Q: What does r2SCAN+rVV10 give for Na5TlC12(BH4)2 (P2_1/m)?
A: The average volume per atom is 11.4 Å³/atom.

Q: What does r²SCAN give for Mg3ZnO4 (Cm)?
A: The heat of formation is -2.62 eV/atom.

Q: What does LDA give for Ag35La (P-6m2)?
A: The heat of formation is 0.01 eV/atom.

Q: What does r²SCAN give for Sr2AsO4Cl (Pbcm)?
A: The rigidity modulus is 34 GPa and the Young's modulus is 85 GPa.

Q: What does r2SCAN+rVV10 give for the (001) surface plane of InPt2Cs2 (C2/m) (alt. termination)?
A: The specific surface energy is 0.15 J/m^2.

Q: What does r²SCAN give for the (310) surface of ScTa4Ge3 (I4/mcm)?
A: The specific surface energy is 1.94 J/m^2.

Q: What does r2SCAN+rVV10 give for MgRb2SiS4 (I-42m)?
A: The weighted surface energy γ̄ (Wulff shape) is 0.38 J/m^2, the fraction of the Wulff shape covered by the predominant {hkl} family is 57 %, the flatness of the minimum-surface-energy crystal shape is 1, the elongation of the crystal's equilibrium form is 2.08, the equilibrium morphology sphericity is 0.86 and the E_f of a 5 nm nanoparticle is -1.285 eV/atom.

Task: estimate the r²SCAN result for Ga8B7N7Cl24 (P1).
Answer: crystal density 2.42 g/cc, formation energy with respect to competing phases 8 meV per atom and E_coh 4.14 eV/atom